Computed values

Calculations on the As_Ge-F_i associate in Ge (at the measured lattice, charge 0, atom: Ge with 1 F at 2.02 Å, 3 Ge at 2.45 Å and 1 As at 2.67 Å, 2.0 Å from the defect) with r²SCAN yield a Bader charge of Ge (ground state) of 0.41 e and a change in the Bader charge of Ge (from the perfect crystal) of 0.41 e.